Simulation summary

harmonic transition-state theory on rev-vdW-DF2 run on the reaction HCOOH* → COOH* + H* on Ru(0001) precovered with 9.8 CO per nm², 1.02 nm² cell (remark: this method missed its lab check on clean surfaces' barriers) finished: log10 of the forward rate coefficient in s⁻¹ at 200 °C = 2.2, log10 of the forward rate coefficient in s⁻¹ at 300 °C = 4.0, log10 of the forward rate coefficient in s⁻¹ at 400 °C = 5.2, log10 of the reverse reaction rate per site in s⁻¹ at unit coverages and 300 °C = 3.1
harmonic transition-state theory on optB88-vdW//rev-vdW-DF2 run on CHNH2* dissociation into NH2* and CH* on Mo(110) (remark: the same calculation in rev-vdW-DF2 missed its lab check on barriers) finished: log10 of the forward rate coefficient in s⁻¹ at 200 °C = 7.8, log10 of the forward rate coefficient in s⁻¹ at 300 °C = 8.8, log10 of the forward rate coefficient in s⁻¹ at 400 °C = 9.6, log10 of the reverse reaction rate per site in s⁻¹ at unit coverages and 300 °C = -4.1
harmonic transition-state theory on r2SCAN+rVV10//rev-vdW-DF2 run on the reaction CH3OH* → CH3* + OH* on Ir(211) (remark: the same calculation in rev-vdW-DF2 missed its lab check on barriers) finished: log10 of the forward rate coefficient in s⁻¹ at 200 °C = -3.5, log10 of the forward rate coefficient in s⁻¹ at 300 °C = -0.6, log10 of the forward rate coefficient in s⁻¹ at 400 °C = 1.4, log10 of the reverse reaction rate per site in s⁻¹ at unit coverages and 300 °C = -13.1, log10 of the reaction probability per gas-surface collision at 300 °C = -7.5
harmonic transition-state theory on r2SCAN+rVV10//rev-vdW-DF2 run on loss of a C atom from COH* to the Ni(111) surface, leaving OH* + C* (remark: the same calculation in rev-vdW-DF2 missed its lab check on barriers) finished: log10 of the forward rate coefficient in s⁻¹ at 200 °C = -5.6, log10 of the forward rate coefficient in s⁻¹ at 300 °C = -2.4, log10 of the forward rate coefficient in s⁻¹ at 400 °C = -0.2, log10 of the reverse reaction rate per site in s⁻¹ at unit coverages and 300 °C = -1.8
harmonic transition-state theory on rev-vdW-DF2 run on loss of a C atom from CCHC(O)CHCC* to the Rh(211) surface, leaving CCHC(O)CHC* + C* (remark: this method missed its lab check on barriers) finished: log10 of the forward rate coefficient in s⁻¹ at 200 °C = 2.4, log10 of the forward rate coefficient in s⁻¹ at 300 °C = 4.3, log10 of the forward rate coefficient in s⁻¹ at 400 °C = 5.6, log10 of the reverse reaction rate per site in s⁻¹ at unit coverages and 300 °C = -0.9